Q: What does DFT-r2SCAN give for ScB$_{4}$ (space group P4/mbm, #127)?
A: The electronic density of states near the Fermi level (within about 0.4 eV) is 0.123 states/eV per atom.

Q: What does DFT-HSE06 give for Ru$_{4}$Co$_{5}$Ir$_{3}$ (space group C2, #5)?
A: The electronic density of states near the Fermi level (within about 0.4 eV) is 0.719 states/eV per atom.

Task: estimate the DFT-r2SCAN result for Hf at the Ba position in BaAuZn$_{2}$Ga (space group I4mm, #107) (1/5 substitution).
Answer: electronic density of states near the Fermi level (within about 0.4 eV) 0.426 states/eV per atom

Q: What does DFT-PBEsol give for a neutral As antisite on the Se site in La$_{4}$BiAs$_{2}$Se (space group P2/m, #10) (supercell of 32 atoms)?
A: The electronic density of states near the Fermi level (within about 0.4 eV) is 0.290 states/eV per atom.

Task: estimate the GAM result for Sc2Rh5GaB2 (space group P4/mbm).
Answer: electronic density of states near the Fermi level (within about 0.4 eV) 0.321 states/eV per atom

Q: What does DFT (LDA) give for Au substituting for Co in Mn2Fe5Co (space group I4/mmm) (1 in 4)?
A: The electronic density of states near the Fermi level (within about 0.4 eV) is 1.387 states/eV per atom, the spin polarization near the Fermi level is 24.59 %, the total spin moment m$_{s}$ of the cell is 54.97 μB and the maximum spin magnetic moment on a single atom is 2.053 μB.

Q: What does r2SCAN-L give for La$_{3}$CSb (space group Pm$\bar{3}$m, #221)?
A: The electronic density of states near the Fermi level (within about 0.4 eV) is 0.726 states/eV per atom.

Task: estimate the optPBE-vdW result for Ti$_{5}$AuIn$_{4}$ (space group P4/mmm, #123).
Answer: electronic density of states near the Fermi level (within about 0.4 eV) 0.946 states/eV per atom